Relaxed structures from a DFT study of interstitial Cl near the interface of amorphous Al2O3 on amorphous InGaZnO4

They can include metastable forms and reference structures, such as a clean host or a free molecule. Learned potentials proposed many of the starting structures, and made any amorphous part.

A periodic cell (Al104ClGa40In40O316Zn40, net moment 1 μB), relaxed in HSE06:
541
Lattice="11 11 0 -11 11 0 0 0 25.6374" pbc="T T T"
O -3.424 9.468 0.213
O 7.574 9.459 0.215
O 0.263 9.908 0.22
O 0.26 20.909 0.234
Ga -2.697 3.758 0.301
Ga -2.69 14.756 0.292
In 2.587 3.95 0.492
In 2.585 14.955 0.472
O -5.304 7.203 0.637
O 5.706 7.191 0.642
Zn 6.91 11.221 0.649
Zn -4.077 11.231 0.668
Zn -7.458 11.553 0.673
Zn 3.538 11.552 0.662
Ga -5.315 5.314 1.049
In -1.592 9.079 1.031
In -1.596 20.077 1.039
O -2.013 5.33 1.072
In -0.04 6.134 1.146
In -7.424 7.524 1.059
In 3.583 7.521 1.052
O 1.394 7.712 1.111
Ga -5.312 16.308 1.065
O -2.019 16.33 1.071
In -0.047 17.136 1.138
O 1.392 18.715 1.111
O -5.165 14.228 1.171
O 5.834 14.223 1.156
O 3.836 5.401 1.281
O 3.835 16.401 1.271
O -1.916 2.687 1.605
Zn -0.006 2.887 1.617
O -7.666 9.827 1.599
O 3.341 9.817 1.577
O 3.05 13.215 1.625
O -1.914 13.687 1.601
Zn -0.003 13.888 1.604
O 0.389 0.958 1.729
O 0.387 11.957 1.708
O -7.939 13.211 1.651
Zn -9.543 9.648 1.823
Zn 1.462 9.652 1.808
O 0.925 4.473 2.183
O 0.92 15.479 2.17
O -5.183 11.3 2.338
O 5.818 11.292 2.321
O -1.343 7.542 2.501
O -2.209 10.577 2.456
O 8.807 10.569 2.473
O -1.344 18.54 2.509
Ga -5.196 13.123 2.571
Ga 5.819 13.114 2.554
O -4.624 5.573 2.836
Zn -2.562 5.816 2.916
O -4.622 16.564 2.855
Zn -2.557 16.806 2.926
O -6.723 7.711 3.065
O 4.296 7.703 3.058
Ga -0.641 11.296 3.062
Ga 10.367 11.294 3.089
Ga -8.157 13.024 3.45
Ga 2.845 13.03 3.425
Zn -2.137 2.869 3.512
O 0.403 9.731 3.468
In -6.753 9.888 3.486
In 4.263 9.883 3.46
Zn -2.142 13.864 3.505
O 0.412 20.732 3.491
O 1.056 6.708 3.699
O 1.064 17.723 3.695
O -3.84 13.08 3.82
O 7.172 13.072 3.799
Ga -0.251 7.982 3.927
O -6.4 13.677 3.891
O 4.603 13.675 3.859
Zn 4.991 15.682 3.947
Ga 1.352 15.879 3.95
Ga -0.253 18.982 3.936
Ga 1.346 4.869 3.972
Zn -6.002 15.688 3.987
In -3.641 10.921 4.106
In 7.374 10.916 4.109
O 2.9 11.358 4.123
O -1.686 4.566 4.246
Zn 2.88 7.111 4.232
O -8.106 11.362 4.176
O -1.681 15.554 4.247
In -5.002 7.337 4.261
In 6.021 7.336 4.269
Zn 2.877 18.122 4.267
O 1.634 3.011 4.368
O -4.987 9.393 4.404
O 6.022 9.391 4.394
O 1.639 14.016 4.353
O -0.883 1.461 4.49
O -0.884 12.464 4.458
O 3.214 16.189 4.544
O 3.21 5.181 4.573
O -3.115 6.919 4.958
Zn 1.595 10.188 5.019
O -3.098 17.907 4.98
O -8.041 8.836 5.129
O 2.946 8.826 5.089
Zn -9.418 10.172 5.065
O -2.264 10.095 5.466
O 8.744 10.087 5.483
Ga -5.283 13.426 5.502
Ga 5.697 13.427 5.487
O -4.822 15.228 5.541
O 6.165 15.231 5.506
Zn 0.149 2.956 5.683
O -0.385 8.138 5.716
Zn 0.128 13.985 5.664
O -0.362 19.147 5.728
O 0.864 4.926 5.904
In -2.76 5.035 5.919
O -4.446 11.881 5.925
O 6.554 11.889 5.897
O 0.869 15.937 5.872
In -2.731 16.012 5.941
O 5.053 6.84 6.099
O -5.954 6.86 6.105
In 2.8 4.085 6.404
In 2.791 15.068 6.361
In -2.368 8.254 6.511
In 9.764 11.542 6.49
In -1.244 11.563 6.453
In -2.341 19.239 6.539
O -6.844 13.377 6.603
O 4.129 13.362 6.557
Zn 0.267 6.574 6.703
O 0.799 10.759 6.706
Zn 0.307 17.579 6.702
O -10.198 10.742 6.764
In -7.134 8.318 6.932
In 3.86 8.312 6.885
O -1.27 13.616 7.009
O -1.233 2.611 7.056
Zn -8.231 11.957 7.103
Zn 2.736 11.972 7.062
O 1.525 2.558 7.203
O 4.106 10.424 7.214
O 1.492 13.564 7.172
Zn -5.369 5.408 7.347
O -1.63 6.356 7.327
O -6.844 10.415 7.298
O -1.579 17.322 7.309
Zn -5.323 16.419 7.371
O 1.702 7.727 7.601
In 6.377 10.863 7.635
O 1.732 18.725 7.627
O -3.551 4.46 7.749
O 7.046 8.843 7.729
In -4.618 10.846 7.666
O -3.938 8.841 7.77
O -3.522 15.464 7.789
Ga 0.812 9.348 7.914
O 3.987 15.526 7.997
Ga 0.796 20.322 7.981
O 4.007 4.545 8.052
O -2.547 11.442 8.134
O 8.442 11.454 8.143
In -2.876 13.584 8.513
In 8.094 13.601 8.489
Ga 4.407 13.74 8.538
O 6.084 12.942 8.592
Ga -6.566 13.724 8.556
O -0.855 9.099 8.687
O -4.89 12.916 8.657
O -0.87 20.061 8.74
In 0.243 3.038 8.799
In 0.286 14.023 8.821
Zn -2.463 5.583 8.968
O -6.783 8.343 9.019
O 4.19 8.353 8.957
Zn -2.31 16.538 8.975
Ga 3.874 10.255 9.096
O -7.656 12.184 9.108
O 3.314 12.201 9.075
O -5.052 6.126 9.236
Ga -7.103 10.236 9.196
O 5.936 6.136 9.267
O 1.981 9.795 9.343
O -9.005 9.79 9.372
O -1.525 3.907 9.614
Zn 2.237 7.648 9.563
In -4.677 8.157 9.604
In 6.319 8.191 9.558
O -0.008 12.115 9.587
O -1.505 14.8 9.627
Zn 2.268 18.586 9.588
O -0.066 1.166 9.654
O 5.655 10.474 9.673
O -5.28 10.397 9.778
In -1.604 10.92 9.964
In 9.329 10.939 10.015
O 1.703 14.873 10.048
O 1.625 3.923 10.06
Zn -9.342 11.537 10.122
Ga 4.603 5.324 10.225
O -2.675 7.107 10.21
Ga -1.005 7.932 10.176
Zn 1.698 11.54 10.158
O -2.605 18.025 10.218
Ga 4.73 16.298 10.324
Ga -0.967 18.931 10.31
O 0.474 6.925 10.415
O 4.536 14.448 10.352
O -6.497 14.455 10.355
O 0.528 17.898 10.407
Zn 6.153 12.239 10.512
Zn -4.819 12.258 10.55
O 8.077 12.678 10.519
O -2.869 12.5 10.58
O 3.168 6.457 10.741
O 3.277 17.44 10.759
Ga 2.886 3.044 11.174
O 7.91 9.901 11.223
Ga 2.917 14.023 11.222
O -1.237 9.393 11.338
O -0.849 20.46 11.405
In -1.843 3.003 11.623
In 1.212 5.345 11.624
O 5.822 8.42 11.621
In 1.199 16.304 11.619
O -8.752 12.419 11.704
Zn -3.7 16.991 11.682
O -7.523 9.362 11.835
O 2.259 12.389 11.762
In -1.762 13.801 11.765
O 5.347 5.849 11.946
Ga -6.677 7.509 11.946
O -5.018 8.477 11.944
O 3.314 9.353 11.922
O -5.494 5.915 11.987
Zn -3.451 6.35 11.966
Ga 4.237 7.497 11.986
O -5.702 12.21 12.227
O 5.211 12.345 12.195
O -0.026 14.674 12.286
O -0.005 3.371 12.368
O -2.764 4.643 12.449
Zn -5.898 10.321 12.367
O -2.9 15.434 12.389
O 2.786 4.238 12.546
Zn 4.507 10.647 12.529
O 2.881 15.277 12.532
Ga 7.061 9.196 12.748
O -0.784 0.791 12.845
O -0.836 12.059 12.824
Ga 0.927 1.513 12.941
Ga -1.198 8.956 13.137
Ga 0.985 12.235 13.097
O -2.678 7.77 13.245
Ga -0.323 20.907 13.177
Ga -8.533 9.065 13.347
Cl -2.632 18.53 13.252
Zn 4.343 4.873 13.439
Ga 2.256 9.006 13.418
Zn 4.395 15.942 13.439
O 3.293 7.296 13.516
O 0.522 8.22 13.462
O 3.462 18.365 13.535
O 0.739 19.33 13.482
O 0.412 5.563 13.58
O 0.6 16.626 13.643
Ga -5.051 13.017 13.708
Ga 5.983 13.067 13.669
O 7.84 13.193 13.666
Ga -4.282 8.44 13.808
O -9.587 10.723 13.819
O -3.202 13.146 13.82
O 6.16 10.283 13.883
O 1.586 10.715 13.95
O -5.125 14.813 13.996
O 5.936 14.866 14.008
Al -3.209 4.087 14.061
O -4.739 10.181 14.096
Al -3.241 15.026 14.084
Al 0.096 14.996 14.08
Al 0.057 3.945 14.155
O 1.054 13.524 14.347
O 1.001 2.475 14.429
O -1.488 9.93 14.643
O 9.504 9.973 14.599
Al 0.597 6.895 14.664
Al 0.655 17.997 14.654
In -1.677 12.061 14.826
In 9.282 12.124 14.848
O -1.528 14.784 14.844
O -1.578 3.712 14.893
O -3.49 5.581 15.067
O 3.119 9.168 15.143
O -7.86 9.267 15.119
O -3.527 16.473 15.143
O 4.09 5.579 15.345
O -5.221 7.606 15.258
O 5.317 12.442 15.319
Al 3.718 7.441 15.362
Al -7.3 7.505 15.359
O -5.686 12.441 15.391
O 4.172 16.688 15.376
O 5.61 7.469 15.466
Al -9.107 10.414 15.617
Al 6.151 10.879 15.58
O -0.793 18.191 15.62
O 1.97 6.705 15.689
O -0.8 7.203 15.672
Al 1.987 10.403 15.705
Al -4.809 10.932 15.698
O 2.02 17.773 15.712
Al -5.131 5.669 15.845
O 3.053 3.346 15.908
O 3.106 14.402 15.851
Al -5.199 16.686 15.868
Al -1.185 19.92 15.986
O 0.645 4.253 16.072
Al 2.469 5.015 16.11
Al -2.374 6.493 16.136
Al -1.146 8.957 16.102
Al 1.441 13.519 16.096
O 0.703 15.264 16.087
Al 2.477 16.049 16.092
Al -2.378 17.465 16.126
Al 1.415 2.492 16.155
O -3.174 11.318 16.248
O 7.764 11.325 16.169
O -8.794 11.939 16.328
O 2.279 11.989 16.316
O 8.207 8.232 16.4
O -2.799 8.256 16.404
O 0.489 9.644 16.4
Al 4.618 13.736 16.413
O 0.456 20.613 16.366
O -0.474 1.852 16.525
O -0.44 12.868 16.477
Al -6.399 13.741 16.455
Al -1.181 3.549 16.717
Al -1.158 14.568 16.675
O -5.462 9.75 16.819
O 5.516 9.746 16.752
O -5.277 15.084 16.835
O 5.78 15.073 16.778
Al 6.497 8.177 16.878
Al -4.478 8.222 16.955
O -2.07 5.107 17.231
O -2.911 13.824 17.24
O -1.995 16.128 17.245
O -7.024 7.661 17.303
O 8.082 13.765 17.275
O -4.31 6.382 17.375
O 3.881 7.633 17.361
O -4.226 17.306 17.419
Al -3.703 15.358 17.62
Al -3.707 4.275 17.654
O -8.279 10.131 17.742
O 2.735 10.148 17.699
Al 4.197 9.275 17.837
Al 7.875 12.097 17.765
Al -3.1 12.174 17.792
O 2.481 5.194 17.88
Al -6.805 9.308 17.866
O -6.721 12.873 17.945
O 4.326 12.91 17.926
O 2.526 16.213 17.862
O 1.533 2.556 18.083
Al 0.99 9.568 18.11
Al 2.656 12.041 18.148
O 1.568 13.568 18.067
Al 0.974 20.553 18.091
Al -8.38 12.003 18.169
Al 2.747 17.869 18.347
Al 2.693 6.85 18.388
O -0.676 3.497 18.531
O -0.642 14.499 18.509
Al -0.13 1.759 18.645
O 1.346 7.935 18.608
O -0.822 9.088 18.567
Al -0.093 12.78 18.637
Al 1.165 15.295 18.648
O 1.381 18.921 18.573
O -0.782 20.073 18.618
Al 1.145 4.281 18.686
O -4.272 8.48 18.736
O 6.69 8.467 18.683
O -4.506 11.539 18.67
O 6.481 11.492 18.655
O 9.307 11.771 18.742
O -10.141 11.187 18.837
O 0.875 11.194 18.839
O -1.668 11.819 18.758
O 0.115 5.731 18.94
O 0.137 16.73 18.954
Al -1.546 5.035 19.236
Al -3.798 6.771 19.162
Al -1.535 16.027 19.225
Al -3.782 17.782 19.155
O -2.063 6.819 19.333
Al -0.319 7.431 19.301
Al -0.299 18.421 19.305
O -3.537 4.723 19.352
O -3.505 15.693 19.363
O -2.05 17.82 19.365
Al -5.896 12.49 19.49
Al 5.127 12.482 19.476
O -6.445 9.34 19.647
O 4.541 9.33 19.635
Al -1.521 10.308 19.654
Al 9.481 10.278 19.668
Al 6.371 9.932 19.782
Al -4.619 9.965 19.805
O -7.679 11.864 19.919
O 3.354 11.869 19.882
O 3.447 6.71 19.98
O 3.485 17.73 19.951
O 5.951 6.366 20.341
O 1.912 15.226 20.344
O 1.88 4.22 20.374
O -5.04 6.374 20.369
O 0.467 12.909 20.449
O 0.441 1.904 20.451
O 7.986 10.122 20.495
O -3.005 10.17 20.511
O -5.036 13.788 20.469
O 5.989 13.783 20.458
Al 4.84 7.74 20.732
Al -6.14 7.759 20.747
Al -10.034 11.191 20.726
Al 0.97 11.193 20.723
Al -4.829 15.607 20.777
Al 6.155 15.606 20.801
O -8.955 9.744 20.862
O 2.058 9.75 20.853
Al 3.754 10.448 20.942
O -5.435 11.338 20.896
O 5.576 11.332 20.887
O -1.243 4.699 20.961
O 0.088 7.469 21.028
Al -7.26 10.439 20.965
O -1.22 15.684 20.959
O 0.099 18.473 21.033
Al 2.947 5.452 21.094
O -0.561 10.37 21.085
Al 2.964 16.468 21.059
O -0.576 21.392 21.105
Al 1.292 2.973 21.494
O -4.788 8.774 21.463
O 6.195 8.755 21.453
Al 1.318 13.994 21.471
O 4.388 15.561 21.646
O 4.379 4.562 21.662
Al 0.05 5.769 21.819
Al 1.657 8.161 21.775
Al 6.602 12.642 21.814
Al -4.407 12.653 21.816
Al 0.065 16.766 21.81
Al 1.654 19.165 21.779
O 3.609 8.238 22.001
O -7.378 8.263 22
Al -3.404 9.616 22.137
Al 7.585 9.595 22.128
O 1.84 17.282 22.145
O 1.813 6.272 22.168
O -2.748 13.338 22.246
O -3.816 4.841 22.315
O 8.26 13.334 22.255
O -3.816 15.846 22.307
Al -2.133 4.185 22.405
Al -2.138 15.186 22.388
O -10.006 11.471 22.54
O 0.993 11.461 22.536
O -8.314 13.447 22.52
O 2.701 13.434 22.495
O 0.429 3.962 22.64
O 0.478 14.982 22.633
O -7.141 10.927 22.768
O 3.862 10.917 22.751
Al -0.395 10.234 22.869
Al -6.854 14.347 22.921
Al 4.149 14.344 22.908
Al -0.4 21.24 22.879
O -1.939 9.071 22.989
O 9.054 9.066 22.989
O -3.999 11.104 23.011
O 6.996 11.09 22.999
O -1.215 5.924 23.102
O -5.397 13.365 23.137
O 5.609 13.368 23.125
O -1.2 16.924 23.097
O 0.764 8.854 23.273
Al -8.538 11.844 23.314
Al 2.466 11.837 23.298
O 0.762 19.86 23.28
O -5.962 6.467 23.597
O 5.037 6.457 23.613
Al -6.848 7.932 23.627
Al 4.151 7.921 23.624
Al -4.421 5.765 23.707
Al 5.351 10.834 23.717
Al -5.646 10.851 23.73
Al -4.422 16.754 23.706
Al -1.714 7.456 23.756
Al -1.711 18.452 23.752
Al -2.312 12.712 23.86
Al 8.695 12.714 23.87
O -1.691 3.532 24.206
O -3.414 7.166 24.184
O -5.632 9.143 24.239
O 5.37 9.13 24.235
O -1.015 11.526 24.174
O 9.987 11.524 24.186
O -1.685 14.533 24.186
O -3.411 18.154 24.181
Al 0.096 3.922 24.33
Al 0.101 14.931 24.313
O -6.935 14.468 24.686
O 4.067 14.472 24.671
O 2.835 8.057 24.757
O 2.835 19.063 24.759
Al 1.045 8.394 25.003
O -8.864 11.526 24.971
O 2.137 11.527 24.956
Al -5.283 13.641 25.026
Al 5.712 13.632 25.015
Al 1.043 19.399 25.008
O -4.301 4.624 25.102
O -4.305 15.609 25.1
O 1.003 5.119 25.22
O -0.727 7.658 25.219
Al -4.444 8.223 25.178
Al 6.56 8.21 25.176
O -5.803 11.809 25.232
O 5.19 11.802 25.213
O -3.497 12.958 25.178
O 7.497 12.951 25.176
O 1.001 16.128 25.212
O -0.73 18.661 25.221
O 0.571 2.561 25.334
O 0.573 13.567 25.318
Al 0.429 0.738 25.498
Al 0.429 11.741 25.478
